First-principles data

formula; symmetry; case; theory; remark; core-level Sc 2p binding-energy shift (relative to Sc on Zr's site at charge -1) [eV]; initial-state part of the Sc 2p shift (relative to Sc on Zr's site at charge -1) [eV]; final-state (screening) part of the Sc 2p shift (relative to Sc on Zr's site at charge -1) [eV]
monoclinic ZrO2; P21/c; Hf on Zr's site next to Sc on Zr's site, charge -1, atom: Sc with 7 O at 2.07 to 2.33 Å, part of the defect; r2SCAN ΔSCF; such values missed their lab check, which had only other elements; 0.01; 0.01; 0.00